Computed values

With ωB97X-D3(BJ), we obtain for gaseous AlMe(NEtMe)⁻ (singlet, anion of: (ethylmethylamido)(methyl)aluminium) a r(Al-C) (center to ligand) of 2.054 Å, an Al–N distance of 1.876 Å and a C–Al–N valence angle of 100 deg. Calculations on the reaction O-ZnEt* + H2O → O-Zn(OH)* + C2H6 (co-reactant's ligand exchange; following O-H* + ZnEt2 → O-ZnEt* + C2H6; the grafted Zn is bonded to one O and two OH of the surface) on hydroxylated beta-Ga₂O₃ (010) surface with 5.8 terminal and 5.8 bridging OH groups per square nanometre (1.37 nm² cell) with HSE06-D3(BJ)//r²SCAN+rVV10 (remark: not checked against measurements) yield a pre-reaction adsorption energy, negative when bound of -0.78 eV, an E_rxn (separated products vs. separated reactants) of -1.00 eV, a ΔE_rxn from the separated reactants to the separated products, at the most favourable site found of -1.13 eV, a product-complex energy relative to the separated reactants (products adsorbed, not yet desorbed) of -1.23 eV and a desorption energy of the gaseous product of 0.23 eV. Calculations on a C atom (bonded to 2 H, N and C) of gaseous (ethyldimethylamine)trihydridoaluminium (AlH3(NEtMe2)) (isolated molecule) with r²SCAN on r²SCAN+rVV10 geometries yield a Bader charge on C in the ground state of 0.33 e and a Bader charge of C with the core hole (hole charge included) of -0.79 e. With B2GP-PLYP-D3(BJ)//ωB97X-D3(BJ), we obtain for the gas-phase dissociative ionization e⁻ + Ru(C2Me2)(CO)3 → Ru(C2Me2)(CO)2 + CO⁺ + 2 e⁻ (C2Me2: 2-butyne) (remark: not checked against measurements) a thermodynamic energy threshold E_thr at 0 K of 15.58 eV. With PBE0-D3(BJ) on r²SCAN+rVV10 geometries, we obtain for one H2 molecule in amorphous silicon nitride with 20 at.% incorporated H (SiN:H, simulated as Si₄₄N₆₂H₂₆) (at one cell's bottleneck, in a ring of 10 Si and 10 N atoms, centred 1.68 Å from the nearest atom of the undisturbed glass, closest contact H to H 1.94 Å) (remark: not checked against measurements; the glass is a bond-switching model) a permeation barrier (highest point on the lowest-barrier path through the glass, relative to the free gas) of 0.34 eV and a diffusion energy barrier ΔE_diff (top of the easiest pathway through the glass, with the lowest-energy site as zero) of 0.53 eV. With r²SCAN+rVV10, we obtain for a 4-atom W cluster on monolayer MoTe2 (lowest heaped or upright form) a d_min(W-W) in the cluster of 2.28 Å, a closest contact with a surface Te atom of 2.60 Å, a Q_Bader of the cluster of 0.77 e, a cluster-projected net spin moment, Hirshfeld scheme of 0.0 μ_B and an energy to detach the cluster from the support with its shape held frozen (positive if bound) of 4.84 eV. Calculations on an O atom (bonded to 2 In and 1 Ga; 3.58 Å from the defect) at an O vacancy holding one H (charge +1; as H on metal; the missing O was bonded to 2 In and 1 Ga; nearest metals In at 2.1 Å, In at 2.1 Å, Ga at 2.8 Å, Zn at 3.7 Å and Ga at 3.9 Å) in a-In–Ga–Zn–O with cation ratio In:Ga:Zn = 2:1:1 with HSE06 on r²SCAN geometries (remark: such values missed their lab check; a learned potential made the glass; includes a lasting rearrangement of the glass) yield a C_Q(¹⁷O) of 5.84 MHz. With HSE06 on r²SCAN+rVV10 geometries, we obtain for oxygen-doped wurtzite Al₀.₆₇Sc₀.₃₃N (6.25% of the anion sites) with 2.08% compensating cation vacancies (stress-free, one quasi-random Al31Sc16N45O3 cell, lowest unconstrained path found for polarization reversal in 48 formula units) a calculated electronic band gap (at the transition state) of 4.12 eV. Calculations on vacancy-assisted diffusion of substitutional Mn on N sites in TiAlN₂ [I4₁/amd, No. 141] (an ordered alloy) with r2SCAN (remark: not checked against measurements) yield a vacancy–solute binding energy, positive for attraction of 0.96 eV. Calculations on the second transition state in the aqueous oxidation of the Si-Si bond of Si(OH)3-SiH3 (a cluster model of silicon) by H2O2 (2 further explicit waters, etchant at 1 mol/L, multistep oxidation; at this point: H transfer) with B3LYP-D4/C-PCM yield a r(Si–Si_leaving) of 2.370 Å and an imaginary frequency (absolute value) of 496 cm-1. With r²SCAN+rVV10, we obtain for fluorinated wurtzite ZnO(0001) (5.6 bridging F/nm²) after adsorption of 3.7 HF/nm² (1.08 nm² cell) (remark: a rebuilt layer, which a real surface needn't reach; the polar slab has an unscreened field) a mean Bader charge of added H bonded to 1 O of 0.58 e and an average H–O distance for added H with 1 bonded O neighbours of 0.962 Å. With r2SCAN, we obtain for an O atom (bonded to 1 Ga and 2 Zn; 2.74 Å from the defect) at an O vacancy holding two H (charge +2; as one H on metal and a hydroxyl; the missing O was bonded to 2 Ga and 1 Zn; nearest metals Ga at 1.8 Å, Ga at 1.9 Å, Zn at 2.5 Å, Zn at 3.9 Å and Ga at 3.9 Å) in a-InGaZnO₄ (remark: not checked against measurements; a learned potential made the glass; without the cell's charged background, about 0.2 eV higher per unit of positive charge; with the core hole its sign may differ) an O 1s XPS binding energy shift (initial-state approximation) referenced to the mean of all O sites in the defect-free film of -0.21 eV and an initial-state contribution to the O 1s binding energy shift, referenced to the same atom with no defect present of 0.13 eV. With r²SCAN-D4/SMD//B3LYP-D4, we obtain for the aqueous reaction H2O2 + Si(OH)(GeH3)2(SiH3) → H2O + Si(OH)(GeH3)2(OSiH3) (undissociated molecules at 1 mol/L in pure water, no explicit solvent) (remark: checked against only a few measurements) a Δ_rG(25 °C) of -505.4 kJ mol⁻¹. Calculations on the fragmentation Ta(CH₃OH)(CH₃O)₂(NH)(a) → Ta(CH₃O)₂(NH)(a) + CH₃OH(a) on (10-11)-oriented ε-TaN with nitrogen termination with rev-vdW-DF2 yield a r(Ta···O) of the scissile bond in the transition structure of 3.38 Å, an abs(ν_imag) at the TS, rigid slab of 42 cm-1, a Bader charge on the adsorbate in the transition state (net) of -0.12 e and a ΔZPE‡ (forward) of -0.06 eV. With HSE06 on r²SCAN geometries, we obtain for a Ga atom (bonded to 4 O; 3.57 Å from the defect) at interstitial H (charge +1; as a hydroxyl; nearest metals Ga at 2.3 Å, Ga at 2.4 Å, Zn at 2.4 Å, Ga at 2.7 Å and Ga at 2.8 Å) in a-GaZnO (Ga:Zn = 5:1) (remark: such values missed their lab check; a learned potential made the glass; the sign means little, as η is near 1) a ⁷¹Ga QCC (C_Q) of -13.5 MHz. Calculations on an isolated neutral Sc–Ta atom pair (lowest electronic state found, relative to the separate atoms) with scalar-relativistic CCSD(T) (remark: not checked against measurements) yield a potential energy of interaction with the atoms 0.4 Å apart of 3954.1 eV, a potential energy of interaction with the atoms 0.45 Å apart of 2754.7 eV, a potential energy of interaction with the atoms 0.5 Å apart of 1967.7 eV, a potential energy of interaction with the atoms 0.6 Å apart of 1076.2 eV, a potential energy of interaction with the atoms 0.7 Å apart of 620.8 eV and a potential energy of interaction with the atoms 0.8 Å apart of 364.9 eV. With ωB97M-V//r²SCAN+rVV10, we obtain for the ligand transfer O* + SiF4 → O-SiF3* + F*, which hands F to a top Al atom (originally bonded to 3 O) on clean amorphous Al₂O₃ surface (1.11 nm² cell) (remark: not checked against measurements; one patch of a glass that a learned potential made) a binding energy of the reactant on the surface before reaction (negative if bound) of -2.08 eV, an E(product) − E(separated reactants) of -2.12 eV and a lowest reaction energy found among the sites, separated reactants to product of -2.19 eV. Calculations on cleavage of the SH–O bond in gas-phase S(O)H with r²SCAN-D4//ωB97X-D3(BJ) (remark: not checked against measurements) yield a bond dissociation energy (BDE) at 0 K of 4.38 eV. Calculations on the antiphase boundary on (110) in CoAl [Pm-3m] (with a shift of 1/2[1-11], after sliding sideways from the ideal structure) with LDA on r²SCAN geometries (remark: the same calculation in r2SCAN missed its lab check) yield a planar fault energy of 1129 mJ/m². With PBE0-D3(BJ)//ωB97X-D3(BJ), we obtain for OAc⁻ formation from gaseous TaCl₄(OAc) by electron-induced ion-pair dissociation, leaving TaCl₄⁺ (remark: not checked against measurements) a thermodynamic energy threshold E_thr at 0 K of 8.24 eV. With PBEsol, we obtain for wurtzite AlN with 8.33% Sb on the cation sublattice (stress-free, one quasi-random Al44Sb4N48 cell) an ε_⊥^S (static, E ⊥ c) of 11.04 and a static k value along c at fixed strain of 13.56. Calculations on tetrakis(dimethylamido)titanium adsorbed on clean Mo(110) (1.12 nm² cell) with transition-state theory on r²SCAN+rVV10 yield an Arrhenius E_des for intact molecular desorption at 250 °C of 3.52 eV, a log10 of the pre-exponential factor for molecular desorption in s⁻¹ at 250 °C of 23.3, a decadic logarithm of the molecular desorption rate constant in s⁻¹ at 150 °C of -18.6, a decadic logarithm of the molecular desorption rate constant in s⁻¹ at 250 °C of -10.5, a decadic logarithm of the molecular desorption rate constant in s⁻¹ at 350 °C of -5.1 and a decadic logarithm of the molecular desorption rate constant in s⁻¹ at 450 °C of -1.2. Calculations on the gas-phase reaction WCp2H2 + HF → WCp2HF + H2 with ωB97M(2)//PBE0-D3(BJ) yield a ΔH_298K for the reaction of -7.1 kJ mol⁻¹. Calculations on the gas-phase dissociation c-C5H10⁺ → C5H9⁺ (SMILES [CH]1CCCC1) + H (parent molecule: cyclopentane) with ωB97M-V//ωB97X-D3(BJ) (remark: not checked against measurements) yield an energy change on dissociation at 0 K of 0.95 eV.